Computed values

Q: What does DFT (r2SCAN) give for intermetallic Hf$_6$RhIr$_5$ [C2/m]?
A: The absorption cross section per unit volume of a small sphere in water from 400 to 700 nm is 13 μm²/μm³ and the absorption cross section per unit volume of a small sphere in water from 700 to 1350 nm is 4.8 μm²/μm³.

Q: What does DFT (r2SCAN) give for intermetallic La$_3$Pd$_2$Al$_4$ [C2/m]?
A: The average Bader volume of La is 24.8 Å³, the average Bader volume of Pd is 29.7 Å³ and the average Bader volume of Al is 19.7 Å³.

Task: estimate the DFT (r2SCAN) result for intermetallic CaScNi$_4$ [F$\bar{4}$3m].
Answer: absorptive part of the interband relative permittivity at 0.5 eV 58, absorptive part of the interband relative permittivity at 0.75 eV 77, absorptive part of the interband relative permittivity at 1 eV 52, absorptive part of the interband relative permittivity at 1.25 eV 28, absorptive part of the interband relative permittivity at 1.5 eV 30 and absorptive part of the interband relative permittivity at 2 eV 20

Task: estimate the DFT (r2SCAN) result for the tantalum vanadium platinum nitride Ta$_2$VPtN [P4/mmm].
Answer: absorption cross section per unit volume of a small sphere in water from 400 to 700 nm 12 μm²/μm³ and absorption cross section per unit volume of a small sphere in water from 700 to 1350 nm 5.6 μm²/μm³

Task: estimate the DFT (r2SCAN) result for B2 O6 Rb2 Th1 [R$\bar{3}$m].
Answer: calculated minimum direct band gap with spin-orbit coupling 4.67 eV

Task: estimate the DFT (r2SCAN) result for ordered Rb$_{0.5}$K$_{1.5}$O [P$\bar{4}$m2].
Answer: effective hole mass parallel to the ab plane 5.8 m_0 and c-axis hole effective mass 3.7 m_0

Q: What does r²SCAN+U+rVV10 give for Br2 Cl4 Rb2 W1 [I4/mmm]?
A: The ΔE$_f$ is -1.56 eV atom⁻¹.

Task: estimate the r²SCAN+U result for the strontium cobalt ruthenium oxide Sr$_2$CoRuO$_6$ [C2/m].
Answer: elastic modulus c$_{11}$ 334 GPa, elastic modulus c$_{12}$ 121 GPa, elastic modulus c$_{13}$ 96.4 GPa, elastic modulus c$_{22}$ 253 GPa, elastic modulus c$_{23}$ 106 GPa and elastic modulus c$_{33}$ 251 GPa

Q: What does DFT (r2SCAN) give for Ca2Au3Ga5 [Ibam]?
A: The absorptive part of the interband relative permittivity at 3 eV is 9.0 and the absorptive part of the interband relative permittivity at 5 eV is 5.6.

Q: What does r²SCAN+rVV10 give for the barium indium antimonide BaIn$_2$Sb$_4$ [Pnma]?
A: The calculated minimum direct band gap with spin-orbit coupling is 0.40 eV.
As measured, it has a band gap of 0.1 eV (approximate).

Q: What does r²SCAN+U give for the rubidium potassium uranium fluoride RbKUF$_6$ [P$\bar{3}$1c]?
A: The U 5f PDOS per atom integrated over occupied states is 2.7, the band center ε_5f − E$_{VBM}$ of occupied U states is -1.28 eV, the F 2p PDOS per atom integrated over occupied states is 5.5 and the band center ε_2p − E$_{VBM}$ of occupied F states is -4.85 eV.

Q: What does r²SCAN+rVV10 give for the strontium bismuth sulfide Sr$_3$BiS$_4$ [I4/mmm]?
A: The strontium 4d density of states at the Fermi energy per eV per strontium atom is 0.005, the bismuth 6s density of states at the Fermi energy per eV per bismuth atom is 0.009, the bismuth 6p density of states at the Fermi energy per eV per bismuth atom is 0.65 and the sulfur 3p density of states at the Fermi energy per eV per sulfur atom is 0.045.

Task: estimate the DFT (r2SCAN) result for Cu4Ag [P4/nmm].
Answer: average Bader volume of Cu 11.8 Å³ and average Bader volume of Ag 16.2 Å³

Q: What does DFT (r2SCAN) give for intermetallic Sr$_5$PdAu$_2$ [I4/mcm]?
A: The plasma energy ħω_p is 2.28 eV, the v$_F$,rms is 3.23 ×10⁵ m/s, the figure of merit ρ$_{0λ}$ is 33.4 ×10⁻¹⁶ Ω m², the lowest Drude plasma frequency is 2.14 eV, the max. plasma freq. is 2.35 eV and the resistivity × MFP along the best axis is 31.3 ×10⁻¹⁶ Ω m².

Q: What does r²SCAN+rVV10 give for C$_{30}$H$_{32}$N$_2$ [P$\bar{1}$]?
A: The electron eff. mass (2° off the (100) normal) is 2.1 m_0, the electron effective mass m$_e$* at 6° from c is 5.4 m_0 and the electron effective mass m* along a direction tilted 6° from the reciprocal axis b* is 13 m_0.

Q: What does DFT (r2SCAN) give for NiAl (nickel monoaluminide) [C2/m]?
A: The d$_{NN}$(Ni–Al) is 2.36 Å.

Task: estimate the r²SCAN+U+rVV10 result for CsRbMnCl4 [P21/m].
Answer: magnetic moment per atom 0.00 μB per atom

Task: estimate the DFT (r2SCAN) result for intermetallic Cu$_3$Zn$_5$ [Cmmm].
Answer: mean net atomic charge of Cu from Bader analysis -0.19 e and mean net atomic charge of Zn from Bader analysis 0.11 e

Task: estimate the r²SCAN+U result for Mn3 O16 P4 Ti1 [Pm].
Answer: spontaneous magnetization 0.20 T

Task: estimate the r²SCAN+rVV10 result for C$_2$H$_5$Cl [P2$_1$/c].
Answer: ΔE$_f$ -0.27 eV atom⁻¹

Q: What does r²SCAN+rVV10 give for AgHg(BF4)F2 [P1]?
A: The electron effective mass at 26° from [01$\bar{1}$] is 0.55 m_0, the electron effective mass at 13° from the a axis is 0.95 m_0 and the electron effective mass at 14° from [1$\bar{1}$$\bar{1}$] is 1.0 m_0.

Q: What does DFT (r2SCAN) give for the lithium dysprosium thulium sulfide Li$_4$DyTm$_3$S$_8$ [R$\bar{3}$m]?
A: The effective hole mass parallel to the ab plane is 2.1 m_0 and the c-axis hole effective mass is 0.46 m_0.

Q: What does DFT (r2SCAN) give for intermetallic Pd$_4$Cu$_3$Zn [I4/mmm]?
A: The V/N is 13.4 Å³ per atom.

Q: What does r²SCAN+rVV10 give for Eu(NH3)2Br2 [C2/m]?
A: The spin splitting between the valence band edges is 4.22 eV and the absolute difference between majority- and minority-spin CBM energies is 0.14 eV.

Q: What does r²SCAN+rVV10 give for SrSb [P-62m]?
A: The threshold photon energy ħω_ib for interband absorption is 1.29 eV, the total solar absorptance of an opaque surface is 64 %, the VLT (10 nm film) is 46 %, the hyperbolic window width is 0.00 eV and the interband ε$_2$ averaged over 800–2500 nm is 1.8.

Task: estimate the DFT (r2SCAN) result for the calcium cobalt rhodium boride Ca$_2$Co$_2$Rh$_3$B$_4$ [Fmmm].
Answer: absorption cross section per unit volume of a small sphere in water from 400 to 700 nm 18 μm²/μm³ and absorption cross section per unit volume of a small sphere in water from 700 to 1350 nm 5.4 μm²/μm³

Task: estimate the DFT (r2SCAN) result for intermetallic Ca$_2$Ag$_4$ZnAl$_3$ [P$\bar{4}$m2].
Answer: intensity reflection coefficient at 450 nm 72 %, intensity reflection coefficient at 550 nm 76 %, intensity reflection coefficient at 633 nm 79 % and intensity reflection coefficient at 650 nm 79 %

Q: What does DFT (r2SCAN) give for Se3 Si1 Y4 [Cmmm]?
A: The ΔE$_f$ is -1.83 eV atom⁻¹.

Task: estimate the DFT (r2SCAN) result for fcc Fe [Fm-3m].
Answer: magnetic moment at the Fe site 2.93 Bohr magnetons
Measurements on it find an ordered moment of 0.7 μB (γ, for Fe, neutron diffraction).

Task: estimate the DFT (r2SCAN) result for the magnesium platinum indium silicide Mg$_4$Pt$_2$InSi [P$\bar{6}$m2].
Answer: plasma energy ħω_p 4.86 eV, v$_F$,rms 10.3 ×10⁵ m/s, figure of merit ρ$_{0λ}$ 22.1 ×10⁻¹⁶ Ω m², lowest Drude plasma frequency 1.28 eV, max. plasma freq. 5.88 eV and resistivity × MFP along the best axis 15.2 ×10⁻¹⁶ Ω m²

Task: estimate the DFT (r2SCAN) result for TiIrGe [P-62c].
Answer: d$_{NN}$(Ir–Ge) 2.52 Å and d$_{NN}$(Ti–Ir) 2.68 Å

Task: estimate the DFT (r2SCAN) result for UCoB4 [Pbam].
Answer: magnetic moment per atom 0.00 μB per atom